DFT results

crystal; symmetry; system; theory; strain energy per atom [meV atom⁻¹]; average in-plane stress (tensile positive) [GPa]
trigonal FeCoNi; P3m1, #156; ε_biax = +1% in the (0001) plane; PET-OMat-S (machine-learned potential); 2.520; 3.532
SnSi3Ge4; Amm2; -2% biaxial strain in the (010) plane; DFT (PBEsol); 8.593; -2.976